BaCa3Pb8 (space group R32)
functional: GGA-PBEsol
volume: 36.2 Å3/atom

VSn2S3Se3 (space group R3)
functional: rVV10
volume: 23.9 Å3/atom

Ti<sub>3</sub>IrPdIn<sub>3</sub> (space group P-6)
functional: HSE
volume: 17.8 Å3/atom

TaS<sub>2</sub>IBr (space group P-1)
functional: rVV10
volume: 26.9 Å3/atom

CdHg<sub>2</sub>Te<sub>2</sub>Se (space group Cmc2<sub>1</sub>)
functional: GAM
volume: 36.8 Å3/atom

Mo<sub>2</sub>WRu<sub>3</sub>Ni<sub>6</sub> (space group C2/m)
functional: HSE
volume: 12.3 Å3/atom

CaScCu<sub>2</sub>Ge<sub>2</sub> (space group P-3m1)
functional: HSE
volume: 18.5 Å3/atom

Ag<sub>2</sub>GaBSSe<sub>3</sub> (space group P1), ε<sub>biax</sub> = +1% in the (001) plane
functional: PBEsol+D3(BJ)
volume: 19.8 Å3/atom

Bi₂AuK₄Rb (space group R3̄m, #166)
functional: MS1
volume: 40.4 Å3/atom

SrHgSi (space group P63/mmc)
functional: GGA-PBEsol
volume: 25.4 Å3/atom

SrGdZn<sub>2</sub>Ga<sub>2</sub> (space group P-3m1)
functional: GGA-PBEsol
volume: 21.9 Å3/atom

K₄SeSO₆ (space group No. 156), (0001) plane strained biaxially by -2%
functional: r²SCAN+D3(BJ)
volume: 17.6 Å3/atom